* WSi2 (I4/mmm), interstitial F: PBEsol + defect scattering theory (remark: not checked against measurements; only the initial slope, as a whole at.% may add far less; may not be converged with the cell's size) residual resistivity in the dilute limit (averaged over directions) 16.3 μΩ cm per at.%
* CaSi (Cmcm), interstitial Ca: LAK + defect scattering theory (remark: not checked against measurements) residual resistivity in the dilute limit (averaged over directions) 57.9 μΩ cm per at.%
* Ta (No. 229), substitutional Sc impurity (Sc_Ta): PBEsol + defect scattering theory residual resistivity in the dilute limit 2.26 μΩ cm per at.%
* TiSi2 (No. 63), W-on-Si substitution (W_Si), 4c Si position, closest atom Si at 2.51 Å: r2SCAN + defect scattering theory (remark: not checked against measurements) residual resistivity in the dilute limit (averaged over directions) 94.0 μΩ cm per at.%, residual resistivity in the dilute limit (along a) 65.7 μΩ cm per at.%, residual resistivity in the dilute limit (along b) 153 μΩ cm per at.%, residual resistivity in the dilute limit (along c) 62.8 μΩ cm per at.%